formula	symmetry	system	observed	method	result
Zn2CuNi2Lu	No. 65	-	-	r2SCAN	density 9.42 g/cm³; energy above competing phases 0 meV/atom; cohesive energy 3.75 eV/atom; states at Fermi level 0.49 per eV per atom
NiAs-type magnesium selenide	-	-	MgSe (cubic): density 4.2 g/cm³; MgSe (phase not stated): cohesive energy 662 kJ/mol (heats of formation)	r²SCAN+rVV10	density 4.21 g/cm³; energy above competing phases 13 meV/atom; cohesive energy 3.72 eV/atom
stannous oxide (SnO)	No. 61	-	SnO (P4/nmm): density 6.45 g/cm³ (given as specific gravity), cohesive energy 833 kJ/mol (heats of formation)	r²SCAN+rVV10	density 5.88 g/cm³; cohesive energy 4.56 eV/atom
LaCa2Li4Te2	No. 129	NSP calculation	-	r2SCAN	density 3.22 g/cm³; cohesive energy 2.91 eV/atom; states at Fermi level 0.445 per eV per atom
Ni9Sr	No. 147	-	-	r2SCAN	density 6.88 g/cm³; energy above competing phases 37 meV/atom; cohesive energy 4.34 eV/atom; states at Fermi level 1.02 per eV per atom
W4ScC5	No. 194	-	-	r2SCAN	density 13.12 g/cm³; energy above competing phases 24 meV/atom; cohesive energy 7.67 eV/atom; states at Fermi level 0.31 per eV per atom
MgAg2SiS4	No. 31	-	-	r2SCAN	density 3.80 g/cm³; energy above competing phases 11 meV/atom; cohesive energy 3.77 eV/atom
HgAsP	R3m	-	-	r²SCAN+rVV10	density 6.85 g/cm³; energy above competing phases 63 meV/atom; cohesive energy 2.39 eV/atom
ZrHfCaN3	No. 156	-	-	r2SCAN	density 7.69 g/cm³; energy above competing phases 8 meV/atom; cohesive energy 6.61 eV/atom; states at Fermi level 0.17 per eV per atom
Nb2TiBaN4	No. 129	-	-	r2SCAN	density 6.29 g/cm³; energy above competing phases 177 meV/atom; cohesive energy 6.11 eV/atom; states at Fermi level 0.36 per eV per atom
Ga2MgGeN4	No. 31	-	-	r2SCAN	density 5.26 g/cm³; energy above competing phases 4 meV/atom; cohesive energy 4.49 eV/atom
pyrite-type palladium diarsenide	-	-	density 7.935 g/cm³ (pyrite, 298 K)	r2SCAN	density 7.76 g/cm³; energy above competing phases -97 meV/atom; cohesive energy 3.62 eV/atom; states at Fermi level 0.15 per eV per atom
Pb3Ac	No. 221	-	-	r2SCAN	density 10.94 g/cm³; energy above competing phases -34 meV/atom; cohesive energy 3.51 eV/atom; states at Fermi level 0.64 per eV per atom
BiTlO2	No. 6	-	-	r2SCAN	density 9.04 g/cm³; energy above competing phases 87 meV/atom; cohesive energy 3.47 eV/atom
SiO(SeO3)	P21	-	-	r²SCAN+rVV10	density 3.32 g/cm³; energy above competing phases 56 meV/atom; cohesive energy 4.97 eV/atom
digallium pentatelluride (Ga2Te5)	No. 124	-	Ga2Te5 (tetragonal, I4/m): density 5.85 g/cm³	r²SCAN+rVV10	density 5.70 g/cm³; energy above competing phases 78 meV/atom; cohesive energy 2.86 eV/atom; states at Fermi level 0.34 per eV per atom
Cu2BaO4	No. 128	-	-	r²SCAN+U	density 4.95 g/cm³; energy above competing phases 56 meV/atom
WAl2O6	No. 136	-	-	r²SCAN+U	density 6.40 g/cm³; energy above competing phases 4 meV/atom
Cd2SbAs	No. 14	-	-	r²SCAN+rVV10	density 6.69 g/cm³; energy above competing phases 17 meV/atom; cohesive energy 2.23 eV/atom
CsTl3Sn4S6	R3	-	-	r²SCAN+rVV10	density 5.05 g/cm³; energy above competing phases 111 meV/atom; cohesive energy 3.37 eV/atom
AlPtO2	No. 166	-	-	r2SCAN	density 10.17 g/cm³; cohesive energy 5.94 eV/atom; states at Fermi level 0.124 per eV per atom
SrTa2Si4O14	Pc	-	-	r2SCAN	density 4.38 g/cm³; energy above competing phases 23 meV/atom; cohesive energy 6.74 eV/atom
Zn4Ca2BaON4	No. 166	-	-	r2SCAN	density 5.66 g/cm³; energy above competing phases 70 meV/atom; cohesive energy 3.72 eV/atom
Bi2Y5O6F9	No. 39	-	-	r2SCAN	density 6.26 g/cm³; energy above competing phases 19 meV/atom; cohesive energy 5.89 eV/atom
CuCr2Te4	Fd-3m	-	density 6.67 g/cm³ (spinel)	r2SCAN	density 6.41 g/cm³; energy above competing phases -31 meV/atom; cohesive energy 3.25 eV/atom; states at Fermi level 0.34 per eV per atom
Sn4Cu4HfLu3	No. 215	-	-	r2SCAN	density 9.57 g/cm³; energy above competing phases 7 meV/atom; cohesive energy 4.53 eV/atom; states at Fermi level 0.21 per eV per atom
Ni5Sb4Se	No. 194	-	-	r2SCAN	density 8.48 g/cm³; energy above competing phases 39 meV/atom; cohesive energy 3.83 eV/atom; states at Fermi level 0.49 per eV per atom
HgGa2S2	P-3m1	-	-	r²SCAN+rVV10	density 5.85 g/cm³; energy above competing phases 74 meV/atom; cohesive energy 3.14 eV/atom
BiGa4Sb3	No. 160	-	-	r2SCAN	density 5.98 g/cm³; energy above competing phases 5 meV/atom; cohesive energy 2.84 eV/atom; states at Fermi level 0.00 per eV per atom
orthorhombic ruthenium ditelluride	-	-	RuTe2 (pyrite, Pa-3): density 9.066 g/cm³	r2SCAN	density 8.53 g/cm³; energy above competing phases -398 meV/atom; cohesive energy 4.01 eV/atom
tetrataenite (NiFe)	-	-	NiFe (tetrataenite, P4/mmm): density 8.275 g/cm³ (calculated from cell)	r2SCAN	density 8.50 g/cm³; energy above competing phases -9 meV/atom; states at Fermi level 0.61 per eV per atom
TiV2O6	Amm2	-	-	r²SCAN+U	density 4.50 g/cm³; energy above competing phases 13 meV/atom